DFT results

* N on Si's site with added H near the interface of SiO2 on Si(001) (model 2), 0.8 Å into the amorphous SiO2 from interface 1: HISS (remark: one site in one model; shallow levels aren't counted; includes a wider rearrangement of the stack; its depth differs with its charge) thermodynamically stable charge state across the entire band gap of Si 0.00 e
* an O vacancy near the interface of HfSiO4 on Si(001), 0.8 Å into the amorphous HfSiO4 from interface 1, the upper (001) face of Si against HfSiO4, at a site bonded to 2 Si: TASK (remark: one site in one model; shallow levels aren't counted; a nearby site is lower; a lower state of another sort isn't counted) thermodynamically stable charge state across the entire band gap of Si 0.00 e